DFT results

Crystal & System & Functional & Remark & Si 2p3/2 core ionization energy (relative to the vacuum level of the surface with no adsorbate, calibrated using one experimental peak) [eV] & Silicon 2p3/2 core-electron binding energy shift (ΔCEBE) from the same level in the substrate [eV] \\
\hline
Si(111), with one Cl on each top Si atom & surface Si atom (bonded to 3 Si, and to O of the adsorbate; 2.8 Å below the adsorbate-free surface's top heavy atom) beside reacted H2O2 (split into H2O (with no bond to the surface) and O (on Si)), coverage 0.87 per nm² & PBEsol ΔSCF on r2SCAN+rVV10 geometries & other products may be lower & 105.52 & 0.38 \\